Calculated properties

| Compound | Space group | System | Method | Remark | Result |
|---|---|---|---|---|---|
| Sr₂BiF₂ | I4/mmm | neutral Biᵢ, pure-element reservoirs, 25-atom supercell | r2SCAN | - | formation energy 2.52 eV |
| Sc5PdGa4 | P4/mmm | neutral Ga vacancy (8-fold site), 40-atom cell | r2SCAN | - | mean outward relaxation of the nearest neighbours around the defect -0.063 Å; largest host-atom relaxation distance 0.091 Å |
| MgTi₂Ga₂ | P4/mbm | (100) face, film 3.5 angstroms in thickness | SevenNet-0 (machine-learned potential) | - | surface energy per unit area 1.59 J/m^2 |
| Cd₂Zn₃STe₄ | R3m | (11-20) face, film 4.3 angstroms in thickness | HSE06 | - | EA 2.96 eV |
| InAl₃P₂Sb₂ | P3m1 | - | SCAN+rVV10 | - | m_e* 0.22 m₀ |
| BaSeS | Cmcm | neutral v_Ba, pure-element reservoirs, 30-atom supercell | rVV10 | - | formation energy 5.35 eV |
| Mg₂Cd₂ZnS₅ | Cm | - | PBEsol+D3 | doubtful | hole conductivity effective mass (directional harmonic mean) 0.496 m₀ |
| SrRh₆Ge₃Si | P-6m2 | neutral Cᵢ, cell size N_atoms = 33 | r2SCAN | - | largest host-atom relaxation distance 0.331 Å |
| TiMnRh₂ | P4/mmm | (110) face, film 4.3 angstroms in thickness | PBEsol | - | largest local magnetic moment (spin contribution) 3.827 Bohr magnetons |
| Hf₄VC₅ | R-3m | - | r2SCAN | - | lattice parameter along the a axis 3.223 Å; unit-cell edge length c 39.20 Å |
| ordered Hf₀.₁₂₅Zr₀.₈₇₅N | C2/m | F_N (site 4 of 4), site fraction 1/24 | HSE06 | - | density of states N(E) averaged over approximately E_F ± 0.4 eV 0.285 states/eV per atom |
| ScSe₂ | - | thin film exposing the (001) face, thickness t ≈ 10 Å | r2SCAN | - | valence band maximum below the vacuum level 5.41 eV |
| Zr₆GaBi₂ | P-62m | neutral v_Zr (12-fold site), pure-element reservoirs, 27-atom supercell | r²SCAN+SOC | doubtful: it includes the strain energy of another functional's geometry | formation energy 2.59 eV |
| Hf8Al | I4/mmm | (001) surface, 6.4 Å film | MS-PBEl | doubtful: it includes the strain energy of another functional's geometry | surface energy per unit area 1.76 J/m^2 |
| HfTiVSe6 | - | sheet | HSE06 | - | density of states N(E) averaged over approximately E_F ± 0.4 eV 0.204 states/eV per atom; near-E_F spin polarization 39.09 %; largest local magnetic moment (spin contribution) 1.702 Bohr magnetons |
| Ru₃Ga₂Al | Cmmm | (100) face, film 8.4 angstroms in thickness | OFR2 | - | work function φ 4.67 eV |